Task: estimate the HISS result for SrLaVO4 (Cmmm, No. 65).
Answer: largest spin moment on one atom 1.609 μB

Task: estimate the TM result for Cs2UBr6 (Fm-3m, No. 225).
Answer: largest spin moment on one atom 2.114 μB

Q: What does HSE06+D3(BJ) give for HfTiVSe6 (Cm) (+1.5% uniaxial strain along [010])?
A: The largest spin moment on one atom is 1.741 μB.

Q: What does HSE06 give for CdMn3Se2Te2 (R3m, No. 160) (at 2 GPa) (remark: not the ground state)?
A: The largest spin moment on one atom is 4.643 μB.